Simulation summary

Within r²SCAN+rVV10, nickel-site ruthenium (RuNi) in L12 trinickel silicide (1 out of 24) is found to have a substitution energy E_sub of 0.95 eV.
Molybdenum-site gold (AuMo) in C11b molybdenum digermanide (1 out of 16) was studied in HSE06 hybrid DFT, where its substitution energy E_sub equals 3.13 eV.
Within HSE06 hybrid DFT, rhodium-site palladium (PdRh) in Sn2Rh (space group I4/mcm) (1 out of 8) is found to have a substitution energy E_sub of 0.28 eV.
Within PET-MAD-S 1.6 (machine-learned potential), silver-site zinc (ZnAg) in AgPt3La4 (space group Pmm2) (1 out of 4) is found to have a substitution energy E_sub of -0.21 eV.
Within r2SCAN meta-GGA, calcium-site hafnium (HfCa) in Ag16Ca6N (space group Im-3m) (1 out of 12) is found to have a substitution energy E_sub of 1.13 eV.
Sodium-site cadmium (CdNa) in Ba2LiNaH6 (space group P4/mmm) (1 out of 4) was studied in DFT (PBEsol), where its substitution energy E_sub equals 1.15 eV.
S substituting for O (site 1 of 2) in MgY2HfO6 (space group R3) (1 in 24) was studied in HSE06 hybrid DFT (remark: doubtful: two programs disagree under PBEsol), where its substitution energy E_sub equals 4.04 eV.
Au substituting for Ni in NiCuGa4 (space group Fmmm) (1 in 4) was studied in MACE-MPA-0 (machine-learned potential), where its substitution energy E_sub equals 0.85 eV.
Within r2SCAN meta-GGA, gallium-site tin (SnGa) in Ga2ZrSc2 (space group P4/mbm) (1 out of 12) is found to have a substitution energy E_sub of 0.03 eV.
Within DFT (PBEsol), arsenic-site oxygen (OAs) in IrAsTe (space group P213) (1 out of 8) is found to have a substitution energy E_sub of 1.69 eV.
Within r2SCAN meta-GGA, oxygen-site bromine (BrO) in 2H-CuYO2 (1 out of 16) is found to have a substitution energy E_sub of 4.09 eV.
Zr substituting for Sc (site 1 of 3) in MgSc3Pt2 (space group Pmc21) (1 in 12) was studied in r2SCAN meta-GGA, where its substitution energy E_sub equals 0.36 eV.
Germanium-site aluminum (AlGe) in CuAuSrGe2 (space group I-4m2) (1 out of 10) was studied in DFT (PBEsol), where its substitution energy E_sub equals 0.06 eV.
Zinc-site indium (InZn) in ZnRh3La2 (space group R-3m) (1 out of 4) was studied in optB88-vdW (remark: doubtful: it includes the strain energy of another functional's geometry), where its substitution energy E_sub equals 0.09 eV.
Germanium-site arsenic (AsGe) in Sc5Ge2Te2 (space group Cmce) (1 out of 8) was studied in DFT-LDA (remark: doubtful: it includes the strain energy of another functional's geometry), where its substitution energy E_sub equals -0.80 eV.
Aluminum-site tin (SnAl) in A15 AlMo3 (space group Pm-3n) (1 out of 8) was studied in r²SCAN-L (remark: doubtful: it includes the strain energy of another functional's geometry), where its substitution energy E_sub equals 1.32 eV.